First-principles data

## In2GaAs3 (space group C2221), (110) surface, 11.3 Å film
PBEsol results
electron affinity χ: 3.91 eV

## Al7Ti6 (space group #166), Ga incorporated on the Al sublattice (Ga_Al) (6-fold site), 1 in 28
r2SCAN results
energy of substitution: -0.04 eV

## In2Pt8P (space group #65), Ga incorporated on the In sublattice (Ga_In), 1 in 6
PBEsol results
energy of substitution: -0.12 eV

## Mn5Nb4Zr (space group #123), (101) face, 9.0 Å film
HSE12s results
remark: doubtful: it includes the strain energy of another functional's geometry
surface energy: 0.56 J/m²